DFT results

Formula & Symmetry & Theory & Electron mean free path at 300 K [nm] \\
\hline
monoclinic Y$_{6}$BeSe$_{5}$ & C2/m & phonons alone in PBEsol, at 300 K & 7.3 \\